compound, space group, theory, remark, result
NaLa2TaS5O, P1, PBEsol, doubtful, mean clamped-ion dielectric constant 7.922; isotropically averaged refractive index n(λ → ∞) 2.815
TiMoGe₄, Cmmm, SevenNet-0 (machine-learned potential), -, formation energy from the elements -0.28 eV per atom
EuSb2O4I, P4/mmm, PBEsol, -, "single-crystal elastic constant C13 34.48 GPa; single-crystal elastic constant C33 79.68 GPa; single-crystal elastic constant C44 32.01 GPa; maximum site-projected spin moment 6.125 μB; Poisson's ratio (Hill) 0.259; speed of sound (longitudinal, polycrystalline) 4.246 km s⁻¹"
SrCd₂O₃, Immm, DD-RSH-CAM, -, theoretical minimum direct energy gap 2.962 eV